compound	case	functional	remark	QTAIM charge of the attacked La center [e]	Bader charge q(O) of the leaving atom [e]	partial charge (Bader) on the molecule's Cl [e]	atoms-in-molecules (AIM) net charge of the transferred hydrogen [e]
a-La2O3	reaction La-O + HCl → La-Cl + H-O of one molecule with one La-O bond, at one 2.46 Å bond picked as typical, with the attacked La bonded to 7 O, and the leaving O to 4 La at angles of 104°, 106° and 135° to the bond, in the product	r2SCAN+rVV10	a learned potential made the glass; other bonds change too; the molecule falls apart with no barrier; the attacked bond doesn't fully break	2.10	-1.33	-0.78	0.55